crystal  symmetry  system  theory  atomic volume [Å3/atom]
Sn5C3  P-43m  -  vdW-DF-C09  20.7
ordered In0.5Ga2.5N2As  Cm  +3% strain applied along the [010] axis  MACE-MPA-0 (machine-learned potential)  16.0
GeSi5C5Sn  Pm  -1% biaxial strain in the (001) plane  DFT-PBEsol  12.2
Li2TiWO6  R3  -0.75% uniaxial strain along [0001]  PET-OMAD-S (machine-learned potential)  9.9